Computed values

- SiH3N(CH3)2 adsorbed on Sc/Si-terminated ScSi(010) (axes c < a < b): rev-vdW-DF2 (remark: some starts fell apart, so it may be short-lived) shortest bond from adsorbate N to surface Sc 2.43 Å, shortest bond from adsorbate Si to surface Si 2.33 Å, shortest bond from adsorbate Si to surface Sc 3.05 Å, shortest bond from adsorbate H to surface Sc 2.08 Å, C-N bond length within the adsorbate 1.48 Å, N-Si bond length within the adsorbate 1.86 Å
- P21/c HfO2 with 6.25% of the cations replaced by Sc, charge-balanced by O vacancies at 1.56% site concentration, in-plane cell vectors of the polar phase's (001) plane scaled by 0% biaxial strain, own orientation of lowest energy, one special quasi-random Hf30Sc2O63 cell: HSE06 on r2SCAN+rVV10 geometries (remark: not checked against measurements) energy relative to the polar Pca21 film -57.9 meV per formula unit
- amorphous In-Ga oxide (In:Ga = 2:1), O atom (bonded to 1 In and 2 Ga; 2.87 Å from the defect) at an O vacancy holding two H (charge 0; as two H on metals; the missing O was bonded to 1 In and 2 Ga; nearest metals Ga at 1.9 Å, Ga at 2.0 Å, In at 2.5 Å, In at 3.1 Å and In at 3.3 Å): LAK on r2SCAN geometries (remark: such values missed their lab check; a learned potential made the glass) quadrupole coupling C_Q of ¹⁷O 5.19 MHz
- single vanadium adatom supported on monolayer SnS2 in the 1T phase: rev-vdW-DF2 (remark: the same calculation in r2SCAN+rVV10 missed its lab check on metal adatoms) adsorption energy from the free atom (negative if bound) -5.192 eV
- amorphous Ga-Zn oxide (Ga:Zn = 1:1), O atom (neighbours Ga at 1.88 Å (which has 4 O), Ga at 1.91 Å (4 O), Zn at 1.91 Å (3 O); 2.35 Å from the defect) at an O vacancy (charge +2; the missing O was bonded to 1 Ga and 3 Zn; nearest metals Ga at 2.1 Å, Zn at 2.2 Å, Zn at 2.3 Å, Zn at 2.4 Å and Zn at 3.7 Å), 1 eV broadening, energy scale calibrated to ZnO's measured peak: LAK with a full core hole on r2SCAN geometries (remark: such values missed their lab check; a learned potential made the glass) peak energy of the O K-edge absorption (5th of 5 peaks) 546.9 eV
- monoclinic HfO2 in P21/c, vacancy of Hf next to a vacancy of O, on the O site with 3 Hf neighbours at a mean 2.08 Å, net spin 0 μB at charge 0 and 1 μB at charge -1, in a metastable form at charge 0: DD-r2SCAN (remark: a lower electronic state was found; one charge is never the lowest (negative U); such values missed their lab check) relaxation energy (charge 0, from the geometry of charge -1) 2.98 eV, relaxation energy (charge -1, from the geometry of charge 0) 4.25 eV
- amorphous multicomponent oxide with In, Ga and Zn cations in a mole ratio of 1:1:2, O atom (bonded to 3 In and 1 Zn; 2.89 Å from the defect) at interstitial H (charge -1; as a hydroxyl; nearest metals Zn at 2.4 Å, In at 2.6 Å, In at 2.7 Å, Ga at 2.9 Å and Zn at 2.9 Å): HSE06 on r2SCAN geometries (remark: such values missed their lab check; a learned potential made the glass; it may ionize in a larger cell; metals trap two of the electrons, and in HSE06 such forms are almost never as stable as charge +1; includes a lasting rearrangement of the glass) quadrupole coupling C_Q of ¹⁷O -2.21 MHz
- Si, pair made of Au at a substitutional site and Ga at a substitutional site, net magnetization 2 μB (q = 0), 1 μB (q = -1): HISS + one-dimensional multiphonon theory with HSE06 coupling (remark: the spin is unsure; from an extrapolated curve; other routes probably dominate; such values missed their lab check badly, and real capture can be far faster) direct multiphonon capture cross-section at 300 K (electron capture at charge 0) 9.9e-21 cm², direct multiphonon capture cross-section at 300 K (hole capture at charge -1) 3.1e-23 cm²
- arsenic on the silicon site near the Si4O5N2/silicon(001) interface, d = 1.6 Å from interface 2 into a-Si4O5N2, first shell 1 N / 3 O: HISS (remark: one site in one model; includes a wider rearrangement of the stack; not converged with the cell's size; the same calculation in HSE06 missed its lab check) effective correlation energy U (charge 0) 0.62 eV
- LiNbO3-type LiTaO3, substitutional Br impurity at the O site: DFT-r2SCAN distance from the Br atom to its nearest neighbour, O (charge +5) 1.92 Å, displacement of the Br atom from the lattice site (charge +5) 1.75 Å, distance from the Br atom to its nearest neighbour, O (charge +3) 1.83 Å, displacement of the Br atom from the lattice site (charge +3) 0.77 Å, distance from the Br atom to its nearest neighbour, Li (charge +1) 2.27 Å, displacement of the Br atom from the lattice site (charge +1) 0.43 Å
- amorphous Si3N4 surface bearing 4.3 fluorine atoms and 4.3 NH groups per square nanometer, etch step (*N)2SiF2 + H(g) → (*N)SiF2• + *NH (H• breaking the Si-N back bond, from the N side; once the site has reacted with 1 HF), initial bond lengths of one Si at the site: Si–F 1.58, 1.58 Å and Si–N 1.72, 1.74 Å, 1.74 Å bond cleaved, 1.16 nm² cell: rev-vdW-DF2//r2SCAN+rVV10 (remark: not checked against measurements; its edge-sharing tetrahedra may be unusually reactive; one patch of a glass that a learned potential made; one site of one small amorphous model; the surface is metastable, as it has a lower form) reaction energy (from the separated reactants to the product) -0.51 eV
- polar orthorhombic (Pca21) HfO2 with Ca on 6.25% of the cation sites and compensating vacancies on 3.12% of the O sites, uniform switching with polar-spacer interchange, (111) film, ε_biax = 0%, one quasirandom Hf30Ca2O62 cell: r2SCAN+rVV10 (remark: this method missed its lab check; real films switch at far lower fields) intrinsic coercive field from the path's steepest slope (forward) 11.6 MV/cm, intrinsic coercive field from the path's steepest slope (backward) 5.8 MV/cm
- initially bare CoSi2(111), ending in a Si-Co-Si trilayer, after adsorbing 0.9 Cl per nm², reaction 1/2 Cl2(g) → Cl(surface), 1.10 nm² cell: RPBE//r2SCAN+rVV10 (remark: not checked against measurements) mean reaction energy (from zero up to this coverage) -1.48 eV
- cubic Dy2O3, substitutional Fe impurity at the Dy site, substitutional site 8a, coordination number 6 with O ligands, mean bond length at the site 2.28 Å: DFT-HSE06 (remark: less sure for a partly filled d or f shell; a charge may not be stable; the carriers may be the host's own; the host's gap may be too narrow; this method missed its lab check) transition level above valence band (+3/+2) 0.05 eV, transition level below conduction band (+3/+2) 5.41 eV
- gas-phase ligand exchange Ni(Me-amd)2 + BH3 → NiH(Me-amd) + BH2N(C(CH3)(NCH3))(CH3), Me-amd: N,N'-dimethylacetamidinate: ωB97M-V//ωB97X-D3(BJ) (remark: not checked against measurements) reaction enthalpy at 298 K -3.7 kJ/mol, Gibbs energy of reaction at 100 °C and 1 bar -27.9 kJ/mol, Gibbs energy of reaction at 200 °C and 1 bar -35.2 kJ/mol, Gibbs energy of reaction at 300 °C and 1 bar -42.7 kJ/mol, Gibbs energy of reaction at 400 °C and 1 bar -50.3 kJ/mol
- an N vacancy near the interface of SiO2 on the polar faces of GaN, 5.9 Å into the GaN from interface 2, the N face, (000-1), of GaN against SiO2, total charge +1, reaction: the N vacancy + H2 → 2 H on its cations: HISS (remark: one path at one site in one model; the H2 is bound to the site; not checked against measurements) forward barrier 0.15 eV, reverse barrier 2.20 eV, reaction energy (final less initial state) -2.06 eV
- wurtzite Al0.67Sc0.33N(0001) thin-film capacitor with its top and bottom Mo(110) electrodes shorted together, 8 cation planes thick, ordered alloy with zigzag chains of the rarer cation, bcc Mo strained to fit the film, abrupt single-domain model, with 1/3 N removed and 1/3 O added for each outermost cation at its top interface, polarized toward the top interface: PBEsol with a finer k-mesh on r2SCAN+rVV10 geometries (remark: not checked against measurements; includes any change in the interface's reconstruction) energy change from the stoichiometric interface (relative to N2 and O2 at 0 K, uncorrected) -2.94 eV per N replaced
- a 4-atom Co cluster on bare AlN(10-10), lowest form found, unreacted with the surface: DFT-PBEsol (remark: the same calculation in r2SCAN+rVV10 missed its lab check) binding energy per atom against isolated adatoms (positive if bound) 0.77 eV, energy to detach one atom as an isolated adatom 0.63 eV, energy per atom relative to the bulk metal 1.74 eV, binding energy per atom against free atoms (positive if bound) 4.08 eV, energy to split into adsorbed clusters of 2 and 2 atoms 1.78 eV
- amorphous multicomponent oxide with In, Ga and Zn cations in a mole ratio of 4:1:1, H atom (neighbours Zn at 1.73 Å (which has 4 O), Ga at 1.74 Å (4 O); nearest O at 2.52 and 2.57 Å) at an O vacancy with one H 3.6 Å away (charge -1; as H on metal; the missing O was bonded to 2 In, 1 Ga and 1 Zn; the metals nearest to the vacant site are Zn at 1.8 Å, In at 1.8 Å, Zn at 2.5 Å, In at 2.7 Å and In at 3.5 Å): LAK on r2SCAN geometries (remark: such values missed their lab check, which had only other elements; a learned potential made the glass; it may ionize in a larger cell; metals trap two of the electrons, and in HSE06 such forms are almost never as stable as charge +1) quadrupole coupling C_Q of ²H 0.053 MHz, field-gradient asymmetry η 0.33
- OH-terminated α-cristobalite SiO2(101) with 4.9 single Si-OH groups per nm², band of the O-H stretch of weakly hydrogen-bonded OH bonded to Si (the higher in wavenumber of 2 such; 2 modes per cell) at the reacting site after the step O-H* + HfCp2Me2 → O-Hf(C5H5)2Me* + CH4, 1.6 nm² per periodic cell: r2SCAN+rVV10 (remark: such values missed their lab check in r2SCAN+rVV10; the product may have lower forms; rough for a hydrogen-bonded group) anharmonic wavenumber (Morse estimate) 3524 cm-1
- pristine Pt(111), ordered monolayer of the phosphonic acid C11H23O3P (R-PO(OH)2 → RPO3H* + ½ H2, R = undec-10-enyl), surface density 5 molecules per nm², 1 in each cell: rev-vdW-DF2 (remark: includes a rearrangement of the surface) number of gauche bonds in the tails 0 per cell, mean number of bonds to the surface 2 per molecule, mean bond length from the molecule's O to the surface's Pt 2.17 Å
- non-crystalline In-Ga oxide of metal composition In:Ga = 1:5, Ga atom (with a share of the trapped electrons; neighbours O at 1.89, 1.89 and 1.93 Å; H at 2.02 Å; nearest metal In at 2.70 Å; 1.59 Å from the defect) at an O vacancy holding one H (charge -1; as H on metal; the missing O was bonded to 1 In and 2 Ga; nearest metals Ga at 1.6 Å, Ga at 2.0 Å, In at 2.2 Å, Ga at 3.3 Å and Ga at 3.3 Å): DFT-r2SCAN (remark: not checked against measurements; a learned potential made the glass; metals trap two of the electrons, and in HSE06 such forms are almost never as stable as charge +1; without the cell's charged background, about 0.2 eV higher per unit of positive charge; with the core hole its sign may differ) initial-state Ga 1s binding-energy shift (relative to its element's mean in the defect-free film) 0.33 eV, initial-state Ga 1s binding-energy shift (relative to the same atom without the defect) 0.22 eV
- pristine Cu(100), ordered monolayer of the amine C10H6F17N (R-NH2 → RNH2*, R = 1H,1H,2H,2H-perfluorodecyl), surface density 3.16 molecules per nm², 1 in each cell: BEEF-vdW on rev-vdW-DF2 geometries (remark: not checked against measurements) reaction energy per molecule (from the uncoated surface and the gas, negative if favourable) -1.24 eV, work function of the uncoated surface 4.73 eV
- GaN, pair made of a substitutional Mn impurity at the Ga site and a substitutional P impurity at the N site, charge +1, spin 3/2, about Cs symmetry, nucleus: P with 1 Mn at 2.21 Å and 3 Ga at 2.25 to 2.26 Å, part of the defect, 2.21 Å from the atom with the most spin: DD-PBE0 on HSE06 geometries net spin on the atom (in its Voronoi cell) -0.142 electrons
- interstitial Sb atom in phosphosilicate glass with P/Si ratio 1/8, in charge state 0, mean value across supercells: DFT-r2SCAN (remark: the glass is a bond-switching model) Bader charge of Sb (at the transition state of migration) 0.50 e, net spin moment (at the transition state of migration) 1.7 μB, distance from Sb to its nearest atom (at the transition state of migration) 2.36 Å, strain energy of the glass (at the transition state of migration) 2.78 eV
- polar Pca2_1 HfO2(001) slab between the (110) faces of two tungsten electrodes shorted together, 8 cation planes thick, bcc W strained to fit the film, abrupt single-domain model, polarization counted from cubic fluorite, with 1/2 O added for each outermost cation at its top interface: r2SCAN+rVV10 (remark: not checked against measurements) difference between the polarities in the two interfaces' mean electron barrier (polarized up minus down) -0.19 eV, energy difference between the polarities (polarized up minus down) -0.04 J/m², voltage on the top electrode that makes both polarities equally stable (to first order) 0.04 V
- reaction Ir(C2H4)2Cp(g) + 16/5 N2H4(g) → Ir(s) + 32/5 HCN(g) + 9/2 H2(g) + 13/5 CH4(g): CCSD(T) with measured sublimation enthalpies reaction enthalpy at 298 K 1.24 eV
- amorphous InGaZnO4 with a surface OH density of 6.9 nm⁻², band of the umbrella of CH3 bonded to C (mixed with the wag of CH2 bonded to C and O; 3 modes per cell) at the reacting site after the step O-H* + Si(OEt)4 → O-Si(OEt)3* + EtOH, 1.2 nm² per periodic cell: rev-vdW-DF2 (remark: such values missed their lab check in r2SCAN+rVV10; one small patch, and a learned potential made the glass; the product may have lower forms) harmonic wavenumber (intensity-weighted mean) 1359 cm-1
- additional H atom in a-W36Si14N50, in one cell, at the most stable site, with nearby atoms N 1.03, Si 2.23, W 2.63 Å away: DFT-r2SCAN (remark: a learned potential made the glass) vibrational frequency of H in the fixed host (lowest of three modes) 737 cm⁻¹, vibrational frequency of H in the fixed host (middle of three modes) 1094 cm⁻¹, vibrational frequency of H in the fixed host (highest of three modes) 3281 cm⁻¹
- HfF4(100) slab, ligand transfer F* + AlCl2(CH3) → Cl* + AlFCl(CH3), which hands Cl to a top Hf atom (originally bonded to 6 F), 1.52 nm² slab cell: transition-state theory on HSE06-D3(BJ)//r2SCAN+rVV10 (remark: r2SCAN+rVV10 missed its lab check on barriers; the products lie above the transition state) log10 of the rate constant of crossing the barrier in s⁻¹ (from the start of the path, 150 °C) 11.0, log10 of the rate constant of crossing the barrier in s⁻¹ (from the start of the path, 250 °C) 11.2, log10 of the rate constant of crossing the barrier in s⁻¹ (from the start of the path, 350 °C) 11.4
- glassy Ga2O3, O atom (bonded to 2 Ga; to 3 Ga without the defect; 2.72 Å from the defect) at an O vacancy (charge 0; the missing O was bonded to 3 Ga; nearest metals Ga at 1.4 Å, Ga at 1.5 Å, Ga at 2.3 Å, Ga at 3.3 Å and Ga at 3.3 Å): HSE06 on r2SCAN geometries (remark: such values missed their lab check; a learned potential made the glass) quadrupole coupling C_Q of ¹⁷O 4.31 MHz
- W in Im-3m, ordered substitutional alloy with Mo occupying 1/16 of the W sites, W15Mo (Pm-3m), neutral cell, [100] uniaxial tension with lateral and shear stresses relaxed: DFT-PBEsol (remark: not checked against measurements; earlier instabilities weren't tested) ideal tensile strength (first peak of the true stress) 29.8 GPa, engineering tensile strain at the peak stress 13.7 %